Simulation summary

amorphous Sb50As19S31 was studied in r²SCAN+rVV10 (remark: a learned potential made the glass), where its harmonic heat capacity (100 K) equals 0.204 J/(g K), its harmonic heat capacity (150 K) equals 0.243 J/(g K), its harmonic heat capacity (200 K) equals 0.262 J/(g K), its harmonic heat capacity (250 K) equals 0.272 J/(g K), its harmonic heat capacity (300 K) equals 0.278 J/(g K) and its harmonic heat capacity (400 K) equals 0.284 J/(g K).
Within r²SCAN+rVV10, melt-quenched amorphous SiCNH (atomic ratio Si:C:N:H = 27:33:13:27, mass density 2.168 g cm⁻³) (remark: a learned potential made the glass) is found to have a harmonic heat capacity (100 K) of 0.222 J/(g K), a harmonic heat capacity (150 K) of 0.400 J/(g K), a harmonic heat capacity (200 K) of 0.569 J/(g K), a harmonic heat capacity (250 K) of 0.721 J/(g K), a harmonic heat capacity (300 K) of 0.855 J/(g K) and a harmonic heat capacity (400 K) of 1.07 J/(g K).